DFT results

Calculations on monoclinic Si7P8 in No. 11 with DFT-HSE06 yield a magnetic moment of 0.0 μB per atom.
With DFT-r2SCAN, we obtain for triclinic BaPbHf2(BO3)4 in No. 2 a lattice thermal conductivity along a at 300 K by the Boltzmann equation in r2SCAN of 1.77 W/(m K), a lattice thermal conductivity along b at 300 K by the Boltzmann equation in r2SCAN of 1.49 W/(m K), a lattice thermal conductivity along c at 300 K by the Boltzmann equation in r2SCAN of 1.05 W/(m K), a free path beyond which half of the heat is carried at 300 K by the Boltzmann equation in r2SCAN of 2.4 nm, a mean lattice thermal conductivity with one isotope of each element at 300 K by the Boltzmann equation in r2SCAN of 1.41 W/(m K) and a share of the heat-carrying phonons' scattering that is by four-phonon collisions at 300 K by the Boltzmann equation in r2SCAN of 17.9 %.
With DFT-r2SCAN, we obtain for rhombohedral CaHf(BO3)2 in No. 148 an electronic permittivity of 3.20, a lowest optical vibration at Γ of 153 cm⁻¹ and a highest vibration at Γ, with the longitudinal shift of 1401 cm⁻¹.
Calculations on hexagonal BaVO3 in No. 194 with DFT-r2SCAN yield a shear modulus of 73 GPa and a Young's modulus of 186 GPa.
Calculations on orthorhombic Ga6O3N4 in No. 44 with DFT-r2SCAN yield a calculated band gap of 2.1 eV.
With r²SCAN+rVV10, we obtain for a (01-15)-oriented surface of rhombohedral Ca2MgTe3 in No. 166 a surface energy of 0.5 J/m².
Calculations on trigonal ThRu2P2 in No. 154 with DFT-r2SCAN yield a shear modulus of 69 GPa and a Young's modulus of 183 GPa.
Calculations on rhombohedral Pb2Pt3O8 in No. 166 with DFT-r2SCAN yield a magnetic moment of 0.0 μB per atom.
With r²SCAN+U, we obtain for monoclinic Tl4TiSnO6 in No. 11 a volume of 20 Å³ per atom.
With r²SCAN+rVV10, we obtain for the (110) surface of AgInSnSe4 in I-4 a surface energy of 0.7 J/m².
Calculations on orthorhombic Nb12Ge3Sb in No. 65 with DFT-r2SCAN yield a volume of 17 Å³ per atom.
Calculations on a (100)-oriented surface of triclinic Sb4O4BrF3 in No. 2 with r²SCAN+rVV10 yield a surface energy of 0.1 J/m².